{"compound": "ZrVP", "space_group": "Pnma", "system": "r2SCAN structure, axes b < a < c", "method": "HSE06 hybrid DFT", "ballistic-limit conductance per cross-sectional area, current crossing the (111) plane [×10¹⁵ S/m²]": 0.271}
{"compound": "Al substituting for one Cu atom at a depth of 2.5 Å in Cu(110)", "method": "BEEF-vdW on rescaled rev-vdW-DF2 geometries", "remark": "the same calculation in rev-vdW-DF2 missed its lab check on pure metals", "energy to replace one copper atom with aluminum using the elemental solids as reservoirs [eV]": -0.66, "segregation energy ΔE_seg referenced to a like site 3.7 Å beneath the surface (negative values favour this site) [eV]": -0.02}
{"compound": "substitutional Rh on the Ta site in amorphous Ta4N", "system": "sample mean, one value per site", "method": "PBEsol on r²SCAN geometries", "remark": "not checked against measurements; a learned potential made the glass", "substitutional defect formation energy (bulk Rh and bulk Ta reservoirs) [eV]": -0.02}
{"compound": "Si", "system": "(C_Si–In_Si) defect complex, defect charge of -1", "method": "r2SCAN meta-GGA", "remark": "such values missed their lab check; one k-point can split like atoms by about 0.3 eV; the frozen core may make Si's shifts 10 to 20% too large", "initial-state Si 2p core-level shift (CLS) in binding energy vs. pristine bulk, mean over 3 atoms 2.5 Å from the defect centre [eV]": 0.25, "initial-state Si 2p core-level shift (CLS) in binding energy vs. pristine bulk, mean over 3 atoms 3.2 Å from the defect centre [eV]": -0.72, "initial-state Si 2p core-level shift (CLS) in binding energy vs. pristine bulk, mean over 5 atoms 3.8 Å from the defect centre [eV]": -0.19, "Si 2p XPS binding energy shift from the pristine host (initial-state approximation, one atom 4.1 Å away from the defect center) [eV]": -0.36, "initial-state Si 2p core-level shift (CLS) in binding energy vs. pristine bulk, mean over 4 atoms 4.2 Å from the defect centre [eV]": -0.36, "initial-state Si 2p core-level shift (CLS) in binding energy vs. pristine bulk, mean over 3 atoms 4.6 Å from the defect centre [eV]": -0.28}
{"compound": "gaseous AlCl(NHMe)", "system": "name: chloro(methylamido)aluminium", "method": "ωB97M-V//ωB97X-D3(BJ)", "remark": "not checked against measurements", "vertical ionization potential [eV]": 8.05, "adiabatic ionization energy (AIE) [eV]": 7.06, "vertical electron affinity [eV]": 1.31, "adiabatic electron affinity EA_ad [eV]": 1.82, "vertical detachment energy of the anion [eV]": 2.25}
{"compound": "the reaction CH3* → CH2* + H* on CoSi2(110)", "method": "non-spin-polarized r²SCAN+rVV10//rev-vdW-DF2 in VASP", "remark": "the same calculation in rev-vdW-DF2 missed its lab check; these minima needn't be the lowest", "forward reaction barrier relative to the local minimum directly before the TS [eV]": 0.608, "activation energy for the back reaction from the local minimum just after the saddle point [eV]": 0.329}
{"compound": "gas-phase dissociative ionization e⁻ + Hf(vinyl)Cl3 → Hf(vinyl)Cl2 + Cl⁺ + 2 e⁻", "method": "ωB97M-V//ωB97X-D3(BJ)", "remark": "not checked against measurements", "thermochemical onset at 0 K [eV]": 18.23}
{"compound": "an isolated pair of neutral N and Zn atoms", "system": "lowest electronic state found, relative to the separate atoms", "method": "scalar-relativistic Hartree-Fock", "remark": "not checked against measurements", "interatomic potential energy U(r) at r = 0.9 Å [eV]": 50.65, "interatomic potential energy U(r) at r = 1 Å [eV]": 32.80, "interatomic potential energy U(r) at r = 1.1 Å [eV]": 21.74, "interatomic potential energy U(r) at r = 1.2 Å [eV]": 14.16, "interatomic potential energy U(r) at r = 1.3 Å [eV]": 9.115, "interatomic potential energy U(r) at r = 1.4 Å [eV]": 5.919}
{"compound": "Sc-substituted wurtzite AlN (41.7% cation-site substitution)", "system": "film orientation (0001), +1% biaxial strain, Al28Sc20N48 simulation cell, one quasi-random structure", "method": "GGA-PBEsol", "remark": "not checked against measurements", "piezoelectrically stiffened longitudinal sound velocity along the c axis [km s⁻¹]": 7.84}
{"compound": "Co_W–V_S complex in free-standing monolayer 2H-WS2", "method": "HSE06 hybrid DFT", "remark": "such values missed their lab check", "(−/2−) level relative to the valence band maximum [eV]": 2.62, "(−/2−) level's depth below the conduction band minimum [eV]": -0.26, "(-1/-2) charge transition level relative to the vacuum level [eV]": -3.50}
{"compound": "aqueous conversion of [Mg(H2PO4)(H2O)5]⁺ (octahedral, singlet, ligand bound by 1 phosphoryl O, protonated at phosphoryl O ×2) to [Mg(H2PO4)(H2O)4]⁺ (trigonal bipyramidal, singlet, ligand bound by 1 phosphoryl O, protonated at phosphoryl O ×2)", "system": "balanced by liquid water; ligand, in any protonation state: phosphate", "method": "r²SCAN-D4/SMD//B3LYP-D4 with no outer waters", "remark": "not checked against measurements", "Gibbs energy change under standard-state conditions at 25 °C [kJ mol⁻¹]": 14.8}
{"compound": "alpha-As2Te3", "space_group": "#12", "system": "Sb_As, 4i Wyckoff site, 3 Te neighbours, mean distance 2.67 Å", "method": "HSE06 hybrid DFT", "minimum Sb–Te interatomic distance in charge state 0 [Å]": 2.78, "Sb displacement from the ideal lattice site, charge state 0 [Å]": 0.22}
{"compound": "non-crystalline InGaZnO4 formed by cooling at 270 kelvin per picosecond", "system": "In atom (with a share of the trapped electrons; neighbours O at 2.16, 2.18, 2.18 and 2.25 Å; nearest metal In at 2.89 Å; 2.48 Å from the defect) at an O vacancy holding one H (charge -1; as H on metal; the missing O was bonded to 1 In and 2 Ga; nearest metals Ga at 1.7 Å, Ga at 1.8 Å, In at 2.5 Å, Ga at 3.4 Å and Zn at 3.4 Å)", "method": "LAK on r²SCAN geometries", "remark": "such values missed their lab check, which had only other elements; a learned potential made the glass; metals trap two of the electrons, and in HSE06 such forms are almost never as stable as charge +1; includes a lasting rearrangement of the glass", "¹¹⁵In nuclear quadrupole coupling constant (C_Q) [MHz]": -168, "EFG tensor asymmetry": 0.67}
{"compound": "free-standing α-Ga2O3(0001) slab (corundum, R-3c) with 6 cation layers", "system": "indexing cell 5.0 Å × 5.0 Å × 13.4 Å, H2O uptake of 1 per 22 Å² per side", "method": "r²SCAN+rVV10", "remark": "not checked against measurements", "energy relative to the bulk β (C2/m) phase and free H2O at 0 K [meV per cation]": 119.9, "energy of the crystal that it was cut from relative to the bulk β (C2/m) phase [meV per cation]": -1.3}
{"compound": "Lu,Ta-codoped polar orthorhombic HfO2 (Pca2₁) with 3.12% Lu and 3.12% Ta on the cation sites", "system": "zero stress, single Hf30LuTaO64 SQS cell, homogeneous polarization switching with polar and spacer layers interchanged", "method": "GGA-PBEsol", "remark": "not checked against measurements", "reaction energy of polarization switching, E_final − E_initial, without dopant rearrangement [meV per formula unit]": 0.1, "spontaneous polarisation along c, taken as half the switched charge [μC cm⁻²]": 54.3}
{"compound": "substrate-free HfO2 film with a thickness of 8 cation layers, cut parallel to the (101) plane of the polar Pca21 crystal", "system": "polar axis c, with 1 × (O²⁻ added on the positive face and O²⁻ taken off on the negative face) per 36 Å² cell", "method": "r²SCAN+rVV10", "remark": "not checked against measurements", "cation layer 1 effective coordination number (layers numbered from the +P face)": 4.4, "cation layer 2 effective coordination number (layers numbered from the +P face)": 6.2, "cation layer 3 effective coordination number (layers numbered from the +P face)": 7.1, "cation layer 4 effective coordination number (layers numbered from the +P face)": 7.2, "cation layer 5 effective coordination number (layers numbered from the +P face)": 6.7, "cation layer 6 effective coordination number (layers numbered from the +P face)": 6.5}
{"compound": "La_Hf + V_O complex at the (100)-plane 180° domain wall in Pca2₁ orthorhombic Hf0.5Zr0.5O2", "system": "tetragonal mode changes sign, polar-layer registry maintained, [001] cation ordering in alternating layers, defect charge +1, coordinates (0, 0, 0) and (-0.25, -0.25, 0.25) referred to the paraelectric parent cell, 3-fold coordinated oxygen position, one complex in 51 Å² of wall", "method": "PBEsol on r²SCAN+rVV10 geometries", "remark": "not checked against measurements; a lower state, in which the wall leaves or distant rows reverse, isn't counted; the wall slides freely from some places; the wall is held partway through a step, so it depends on the defects' spacing; uncorrected for its images' field, which can attract the wall", "energy of attraction between the defect and the domain wall (negative if they repel) [eV]": 0.979}
{"compound": "gaseous Al2(NEt2)2(tBu)2Cl2 in the saturated vapor over solid Al2(NEt2)2(tBu)2Cl2", "system": "hypothetical molecular solid isotypic with the gallium analogue, P-1, Z(primitive) = 1", "method": "r²SCAN-D4//rev-vdW-DF2", "remark": "the same calculation in rev-vdW-DF2 missed its lab check on differences between like compounds; melting and decomposition are ignored; this method overstates metal-organics' vapor pressures, on average over tenfold", "mol. frac. at temp. where VP is 1 Torr": 1}
{"compound": "the aqueous conversion of [YF2(H2O)6]⁺ (dodecahedral, singlet) to [YF2(H2O)7]⁺ (capped square antiprismatic, singlet)", "system": "balanced by liquid water", "method": "r²SCAN-D4/SMD//B3LYP-D4 with no outer waters", "remark": "not checked against measurements", "Gibbs energy change under standard-state conditions at 25 °C [kJ mol⁻¹]": 16.3}
{"compound": "amorphous InGaZnO_x (In/Ga/Zn molar ratio 3/1/2)", "system": "In atom (bonded to 5 O and 1 H; to 5 O without the defect; 2.29 Å from the defect) at an O vacancy holding one H (charge +1; as H on metal; the missing O was bonded to 4 In; nearest metals In at 2.0 Å, In at 2.3 Å, In at 2.4 Å, In at 2.4 Å and In at 3.4 Å)", "method": "r2SCAN meta-GGA", "remark": "not checked against measurements; a learned potential made the glass; the structure isn't a minimum in HSE06; includes a lasting rearrangement of the glass; without the cell's charged background, about 0.2 eV higher per unit of positive charge; with the core hole its sign may differ", "initial-state In 1s core-level binding energy shift relative to the In average in the defect-free film [eV]": 0.19, "initial-state ΔBE(In 1s) vs. the same atom without the defect [eV]": -0.22}
{"compound": "amorphous In-Ga oxide (In:Ga = 1:5)", "system": "Ga atom (bonded to 4 O; 3.69 Å from the defect) at an O vacancy holding two H (charge 0; as two H on metals; the missing O was bonded to 1 In and 3 Ga; nearest metals Ga at 2.1 Å, Ga at 2.1 Å, In at 2.3 Å, Ga at 2.8 Å and In at 3.5 Å)", "method": "r2SCAN meta-GGA", "remark": "such values missed their lab check; a learned potential made the glass", "C_Q(⁷¹Ga) [MHz]": 30.9, "EFG tensor asymmetry": 0.28}
{"compound": "Fe", "space_group": "#229", "system": "(110) cleavage through a layer of substitutional Ge on Fe sites, germanium sheet concentration 4.55/nm², equivalent to 1 in every 4 primitive planar cells, neutral supercell, split at an interlayer distance of 1.97 Å", "method": "r²SCAN on rescaled PBEsol geometries", "remark": "not checked against measurements", "W_sep(with Ge) − W_sep(pure) per Ge atom for rigid cleavage [eV]": -0.91, "σ_max of the rigid traction–separation curve (estimated at the PBEsol peak position) [GPa]": 30.8, "estimated change in peak cohesive stress (σ_max − σ_max,pure)/σ_max,pure at the PBEsol peak-traction opening [%]": -6.8}
{"compound": "Al,Ta-codoped polar orthorhombic HfO2 (Pca2₁) with 3.12% Al and 3.12% Ta on the cation sites", "system": "fully relaxed, one Hf30AlTaO64 SQS, uniform switching through the tetragonal P4_2/nmc structure", "method": "GGA-PBEsol", "remark": "the same calculation in r2SCAN+rVV10 missed its lab check; the tetragonal structure is distorted; real films switch at far lower fields", "forward-switching intrinsic E_c, from the steepest gradient of the energy–polarization path [MV/cm]": 16.5, "intrinsic coercive field from the maximum slope of the switching path, backward [MV/cm]": 16.6}
{"compound": "(0001)-oriented α-quartz SiO2 taken from a bare surface of siloxane bridges to a loading of 0.7 adsorbed HCl per nm²", "system": "surface unit cell of 1.44 nm²", "method": "rev-vdW-DF2//r²SCAN+rVV10", "remark": "a rebuilt layer, which a real surface needn't reach", "change in the vacuum level from the unmodified surface, with potentials aligned deep in the slab [eV]": -0.13}